Simulation summary

DFT (r2SCAN) run on Ca3Au2O4 (C2/m, monoclinic) finished: formation energy from the elements = -2.13 eV/atom
hybrid DFT (HSE06) run on GdLuGaAlO6 (P21) finished: formation energy from the elements = -3.09 eV/atom
r²SCAN+U run on monoclinic TiO finished: calculated bandgap = 0.08 eV
hybrid DFT (HSE06) run on MnSnO4 (P2_1/c, monoclinic) finished: calculated minimum vertical gap between the valence and conduction bands = 2.62 eV, calculated fundamental gap including spin–orbit effects = 2.62 eV